Formula & Theory & Remark & Result \\
\hline
orthorhombic AlO$_{2}$H (100)/cubic Ge (100) stack & r2SCAN+rVV10 & - & work of separation 0.556 J/m²; shortest distance across 2.15 Å; interface dipole -0.918 eV \\
hexagonal Ti (0001)/monoclinic HfZrO$_{4}$ (001) [ferroelectric hafnia (100)] stack, lattice match 3 & r2SCAN+rVV10 & this method failed a lab check: work of separation & work of separation 3.37 J/m² \\
Pnna BiNbO4(010) on Fdd2 PdF4(100) & r2SCAN+rVV10 & - & work of separation 1.02 J/m²; shortest distance across 2.28 Å; interface dipole -5.52 eV \\
P-3m1 SrMg2As2(0001) on P63/mmc MoS2(0001) & r2SCAN+rVV10 & - & work of separation 0.501 J/m²; shortest distance across 2.76 Å; interface dipole -1.04 eV \\
cubic KBr (110)/cubic BaO (100) heterojunction & r2SCAN+rVV10 with HSE06 band edges & - & valence offset (film less substrate) -1.85 eV; conduction offset (film less substrate) 0.439 eV \\
In/In$_{2}$AsP (001) stack & r2SCAN with HSE06 band edges & this method failed a lab check: a barrier's change between two contacts on one III–V crystal; this method failed a lab check: a barrier's change between two nitrides or other such compounds on Si or Ge & electron barrier 0.0939 eV; hole barrier 0.657 eV \\
rhombohedral CdCl$_{2}$ (0001)/cubic CeO$_{2}$ (111) stack & r2SCAN+rVV10 & - & work of separation 0.380 J/m²; shortest distance across 3.27 Å; interface dipole -0.458 eV \\
Fddd RuAl2(001) on F-43m AlP(100) & r2SCAN+rVV10 with HSE06 band edges & - & valence offset (film less substrate) 1.72 eV; conduction offset (film less substrate) 0.0523 eV \\
Fm-3m SrO(100) on Pnma Sr3GeO(010) & r2SCAN+rVV10 & - & shortest distance across 2.38 Å; interface dipole -1.00 eV \\
Ir(001) on SnO2(110) (rutile structure) & r2SCAN+rVV10 & - & spacing 1.59 Å \\
TiN (001) on HfSiO$_{4}$ (100) & r2SCAN+rVV10 with HSE06 band edges & - & electron barrier 1.69 eV \\
Si dissolved in Ag at 600 K & r2SCAN & - & free energy of segregation to grain boundaries -0.512 eV; segregation energy at the deepest site -0.651 eV; volume added per dissolved atom -2.76 Å³ \\
Fm-3m Au(100) on P4/n SrBr2(001) & r2SCAN+rVV10 with HSE06 band edges & this method failed a lab check: a barrier's change between two metals on one substrate & electron barrier 2.91 eV; hole barrier 2.60 eV \\
orthorhombic SnS (100)/tetragonal BaTiO$_{3}$ (210) stack & r2SCAN+rVV10 & - & shortest distance across 2.15 Å \\
C in Al at 400 K & r2SCAN & - & free energy of segregation to grain boundaries -0.513 eV; segregation energy at the deepest site -0.771 eV; volume added per dissolved atom 6.55 Å³ \\
orthorhombic RuGa$_{2}$ (010)/cubic GaN (100) heterojunction & r2SCAN+rVV10 with HSE06 band edges & - & valence offset (film less substrate) 2.23 eV; conduction offset (film less substrate) -0.188 eV \\